Computed values

t-phase (P42/nmc) HfO$_{2}$ with Gd and Ti dopants on 6.25% and 3.12% of the cation sites and compensating vacancies on 1.56% of the O sublattice, fully relaxed Hf$_{29}$Gd$_{2}$TiO$_{63}$ supercell, one special quasi-random structure / PBEsol (remark: the same calculation in r2SCAN+rVV10 missed its lab check) / ⟨ε^S⟩, static relative permittivity: 42.0 / smallest principal value of ε$_{r}$^S (static): 22.3 / intermediate principal static κ at fixed strain: 48.8 / ε$_{max}$^S (static, largest principal value): 54.8
the transition state of the gas-phase protolysis MoO2Br2 + CH3CH(CH3)OH → MoO2(CH3CH(CH3)O)Br + HBr, singlet path / ωB97X-D3(BJ) / r(H–Br) for the bond being formed: 1.59 Å / forming-bond H-Br Mayer BO: 0.66
3-atom tin nucleus on the surface of monolayer MoS$_{2}$, lowest-energy structure found, unreacted with the surface / r2SCAN+rVV10 (remark: this method missed its lab check) / average adatom–adatom binding energy per atom of the cluster, isolated-adatom reference (positive = attractive): 1.12 eV / energy required to detach a single atom from the cluster onto the bare surface as an isolated adatom: 1.82 eV / per-atom atomization energy of the supported cluster, to free atoms and the bare surface: 2.31 eV
a-SiO$_{2}$ slab with 4.1 surface OH per nm², inhibitor layer of pivalic acid (bound by tBuCOOH + OH* → C5H9O2* + H2O), surface cell area 1.45 nm², 0.7 molecules nm⁻² / r2SCAN+rVV10 (remark: one patch of a glass that a learned potential made; the slab has a lower form) / mean interatomic distance of the O-Si bonds to the surface: 1.65 Å / mean fragment charge (Bader) for the largest adsorbed piece of a molecule: -0.82 e / Δμ$_{z}$ of the cell relative to the uninhibited surface, with z along the outward normal and positive meaning positive end outward: 0.03 e Å
reaction 3/2 Al(CH3CH(CH2)CH3)3(g) + CoCp2(g) → CoAl(s) + 1/2 AlCp(g) + 3/2 CpH(g) + 3/2 CH3CH(CH3)CH3(g) + 3 CH3C(CH2)CH3(g) / ωB97M(2) with measured sublimation enthalpies and rev-vdW-DF2's formation energy of the solid (remark: the same calculation in ωB97M-V missed its lab check) / Δ$_{r}$H(298 K): 1.18 eV
cubic CaF$_{2}$, point defect $\mathrm{C_{i}}$, μ$_{i}$ = μ$_{i}$(pure element) for every species / rev-vdW-DF2 with HSE06 band edges (remark: a lower state may be missing; not checked against measurements) / energy of defect formation with the Fermi level at the gap centre: 7.81 eV / q minimizing the formation energy E$_{f}$(q) at E$_{F}$ = E$_{g}$/2 above the VBM: 1 e
cubic MgO (Fm-3m), point defect $\mathrm{Ni_{i}}$ / DD-RSH-CAM (remark: a lower state may be missing; this method missed its lab check on levels) / emission linewidth at room temperature for electron capture by the +2 charge state: 0.87 eV
clean GaN (10-10) facet, reaction NH2N(CH3)2(g) → NH2* + N(CH3)2* (dissociative adsorption; NH2 goes to the N atom and N(CH3)2 to the Ga atom) at two top atoms that surface each other across a trough (bare Ga and bare N), slab model with a 1.32 nm² lateral cell / RPBE//r2SCAN+rVV10 (remark: r2SCAN+rVV10 missed its lab check on barriers) / transition-state energy relative to the adsorbed state: 2.27 eV / apparent barrier referenced to separated reactants: 1.22 eV / ΔE‡_rev: 1.55 eV
gas-phase dissociative electron attachment e⁻ + AlMe2(OH) → AlMe2⁻ + OH / ωB97M-V//ωB97X-D3(BJ) (remark: not checked against measurements) / thermodynamic threshold (T = 0 K): 4.75 eV
pristine Cu(111), reaction NMe3 → C3H8N* + H* (by C-H scission; NMe3 = trimethylamine), 0.88 nm² of surface per supercell / r2SCAN+rVV10 / Bader net atomic charge of the reacting C at the saddle point: 0.57 e / Bader net atomic charge of the reacting H at the saddle point: -0.28 e
β-Si3N4(0001) with 6.0 NH2 and 6.0 NH per nm², band of the scissor of NH2 bonded to Mo (one mode per cell) at the reacting site after the step N-MoCl4* + NH3 → N-MoCl3(NH2)* + HCl (earlier: MoCl5 binds at N-H and loses Cl as HCl; one surface proton had also moved), 1.5 nm² cell / PBEsol (remark: such values missed their lab check in r2SCAN+rVV10; the product may have lower forms) / harmonic wavenumber: 1440 cm-1
hydrogen-terminated silicon (111) with one Si-H bond per top-layer atom, etch step (*Si)3Si• + CF4(g) → (*Si)3SiF + CF3(g) (the dangling bond taking F from CF4), simulation box with 1.15 nm² in-plane area / transition-state theory on rev-vdW-DF2//r2SCAN+rVV10 (remark: r2SCAN+rVV10 missed its lab check on barriers; semilocal DFT tends to lower or remove radicals' barriers) / log10 of the reaction rate per free site in s⁻¹ from the gas phase at 1 Torr and 25 °C: -12.1 / log10 of the reaction rate per free site in s⁻¹ from the gas phase at 1 Torr and 250 °C: -5.4 / log10 of the reaction rate per free site in s⁻¹ from the gas phase at 1 Torr and 600 °C: -1.6 / log10 of the rate constant in s⁻¹ for passage from the adsorbed state through the TS at 25 °C: -3.9
tetragonal ZrO$_{2}$, point defect $\mathrm{Mn_{Zr}}$ / r2SCAN with HSE06 band edges (remark: this method missed its lab check) / highest stable charge state: 3 e / lowest charge state that is stable: -2 e
reaction MoH2Cp2* → MoH2(cyclo[CCHCHCHCH])(Cp)* + H* on Mo(321) / rev-vdW-DF2 (remark: it probably has a faster way to split) / length of the breaking C-H bond in the transition state: 1.58 Å / rigid-slab imaginary frequency at the first-order saddle point, given as a positive number: 1028 cm-1 / q$_{ads}$(TS), net Bader charge: -2.28 e / ZPE correction to E$_{a}$,fwd: -0.19 eV
unsupported w-AlN(0001) film (P6_3mc, 4 cation layers), 2×2 slab, positive and negative faces covered with OH⁻ and H⁺, respectively, at 3 per 33 Å² each / r2SCAN+rVV10 (remark: not checked against measurements; rough, as the bare film leaves this phase) / energy of reaction of the pristine film with H$_{2}$O, per charge pair formed on its faces (negative if exothermic): -3.530 eV
gas-phase reaction CH2C(OH)CHCO → CH2CCCO + H2O / r2SCAN-D4//PBE0-D3(BJ) (remark: the same calculation in ωB97M-V missed its lab check on main-group barriers) / enthalpy barrier at 298 K for one step: 241.0 kJ mol⁻¹
Al(CH3)3 adsorbed on Al-terminated RuAl(100) precovered with 1.9 tmm per nm², 1.07 nm² cell, tmm: trimethylenemethane / optB88-vdW//rev-vdW-DF2 (remark: the same calculation in rev-vdW-DF2 missed its lab check on clean surfaces) / adsorption energy (negative values indicate binding): -1.53 eV / E$_{ads}$ − E$_{ads}$(clean surface), positive if weaker: -0.06 eV
wurtzite-type AlN with magnesium substituted on 16.7% and zirconium on 16.7% of the cation sites, fully relaxed Al$_{32}$Mg$_{8}$Zr$_{8}$N$_{48}$ supercell, one special quasi-random structure / LDA / static relative permittivity ε$_{r}$ normal to c at constant strain: 9.86 / ε$_{33}$^S (static): 13.53
8-cation-layer unsupported (100) slab of anatase TiO$_{2}$ (space group I41/amd), (2×1) surface cell of 72 Å², 4 H$_{2}$O adsorbed per side / r2SCAN+rVV10 (remark: not checked against measurements) / cation layer 1–2 spacing (surface layer = 1, avg. of both sides): 1.832 Å / cation layer 2–3 spacing (surface layer = 1, avg. of both sides): 1.934 Å / cation layer 3–4 spacing (surface layer = 1, avg. of both sides): 1.864 Å / cation layer 4–5 spacing (surface layer = 1, avg. of both sides): 1.911 Å
TS for the abstraction GeH$_{4}$ + CH$_{3}$ → GeH$_{3}$ + CH$_{4}$ in the gas phase, doublet-state reaction / ωB97X-D3(BJ) / Ge-H distance (breaking bond): 1.62 Å / MBO of the breaking Ge–H bond: 0.77 / r(C–H) for the bond being formed: 1.68 Å / forming-bond C-H Mayer BO: 0.23
Ru(0001) with one hcp-bound O atom per four top-layer Ru atoms (2×2 periodicity), O atom (bonded to N) of intact adsorbed NO, θ = 0.99 nm⁻² / r2SCAN ΔSCF on r2SCAN+rVV10 geometries / O 1s binding energy (referenced to the Fermi level, calibrated to one measured line): 532.20 eV
antipolar orthorhombic (Pbca) Hf0.5Zr0.5O2 with Al on 6.25% of the cation sites and compensating vacancies on 1.56% of the O sites, clamped to the polar phase's (001) plane at +2% biaxial strain, in its own lowest orientation, one quasi-random Hf15Zr15Al2O63 cell / LDA (remark: not checked against measurements) / computed E$_{g}$ (counting any defect levels): 3.62 eV
amorphous hydrogenated silicon carbonitride (a-SiCN:H) containing 39 at.% hydrogen (Si$_{36}$N$_{22}$C$_{28}$H$_{54}$ model), reaction Si-H + CH3OH → Si-OCH3 + H2 of one molecule with one Si-H bond, single typical site, bond length 1.49 Å, target Si coordination: 1 H, 2 N, 1 C, leaving H coordination: 1 Si / transition-state theory on r2SCAN+rVV10 (remark: not checked against measurements; the glass is a bond-switching model; may be several orders of magnitude too high; no tunnelling or back reaction) / log10 rate coefficient (s⁻¹, molecule already at the bond, 25 °C): -19.0 / log10 of the reaction rate per bond in s⁻¹ at 25 °C, in equilibrium with the gas at 1 bar: -19.2
La-doped rocksalt Al$_{0.83}$Sc$_{0.17}$N with 2.08% of the cation sites substituted, fully relaxed Al$_{39}$Sc$_{8}$LaN$_{48}$ supercell, one special quasi-random structure / r2SCAN (remark: the same calculation in r2SCAN+rVV10 missed its lab check) / relative energy with respect to the wurtzite phase: 316.1 meV per formula unit
gas-phase reaction Si(CH3)3(NHSi(CH3)3) + Si(OH)(OSiH3)3 → Si(CH3)3(OSi(OSiH3)3) + Si(CH3)3(NH2), second reactant: a molecular model of a lone silanol; surface modeled: silica / PW6B95-D3(BJ)//ωB97X-D3(BJ) (remark: not checked against measurements) / molar reaction enthalpy Δ$_{r}$H at T = 298 K: -62.3 kJ mol⁻¹
low-density amorphous structure of InGaZnO$_{4}$ at 4.75 grams per cubic centimetre, O atom (bonded to 3 In and 1 Ga; 2.47 Å from the defect) at interstitial H (charge -1; as H on metal; nearest metals In at 1.9 Å, Zn at 1.9 Å, In at 2.3 Å, Ga at 3.1 Å and In at 3.3 Å) / r2SCAN (remark: such values missed their lab check; a learned potential made the glass; usually not the lowest form at this charge; includes a lasting rearrangement of the glass) / C_Q(¹⁷O): -2.91 MHz / asymmetry η$_{Q}$ of the quadrupole coupling tensor: 0.84
gas-phase electron-impact dissociative ionization e + CrO$_{2}$F$_{2}$ → CrO$_{2}$F⁺ + F + 2e / r2SCAN-D4//ωB97X-D3(BJ) (remark: not checked against measurements) / thermodynamic threshold (T = 0 K): 15.51 eV
SrHfO$_{3}$ perovskite with 1 Sr on Hf sites and 1 oxygen vacancy per 8 f.u., lowest-energy config. found, stress = 0, SG P1, pseudocubic a ≤ b ≤ c, single domain, 0 K, const. strain / LDA (remark: the same calculation in r2SCAN+rVV10 missed its lab check) / avg. static dielectric constant κ: 26.9 / total (electronic + ionic) dielectric constant along a: 26.0 / static dielectric constant along b: 28.2 / static dielectric constant along c: 26.5
wurtzite Al0.83Sc0.17N with In on 12.5% of the cation sites, stress-free, one quasi-random Al34Sc8In6N48 cell, single domain / HSE06 (remark: not checked against measurements) / piezoelectric constant e$_{33}$: 1.78 C/m² / piezoelectric constant e$_{31}$: -0.65 C/m² / piezoelectric constant e$_{15}$: -0.32 C/m² / effective piezoelectric stress coefficient e$_{31}$,f of a clamped film: -1.42 C/m²
free pair of neutral argon and arsenic atoms, lowest state found, head-on (180° c.m. scattering), c.m. energies / scalar-relativistic ωB97M-V (remark: not checked against measurements) / distance of closest approach at 1000 eV: 0.523 Å / distance of closest approach at 3000 eV: 0.3493 Å
defect-free O site near the all-amorphous interface of HfO$_{2}$ on In$_{2}$O$_{3}$, 0.6 Å into the amorphous In2O3 from interface 1, total charge +1, reaction: O-H → H on another O, sought towards the channel's middle / r2SCAN + harmonic transition-state theory (remark: one path at one site in one model; only H's modes are counted, with one too many at the saddle; no tunnelling; not checked against measurements) / forward-rate isotope ratio, H over D, at T = 125 °C: 2.1 / forward-rate isotope ratio, H over D, at T = 400 °C: 1.5 / H/D KIE for the reverse step at 125 °C: 2.2 / H/D KIE for the reverse step at 400 °C: 1.6
gaseous MoO2(tBu-amd)2, tBu-amd: N,N'-di-tert-butylacetamidinato / PBE0-D3(BJ) / Mo-O bond distance, center to ligand: 1.684 Å / shortest Mo-N distance, centre to ligand: 2.115 Å / max. Mo-N bond length (central atom to ligand): 2.303 Å / intrinsic atomic orbital charge on the central Mo: 1.70 e / q$_{Bader}$(Mo), central atom: 2.64 e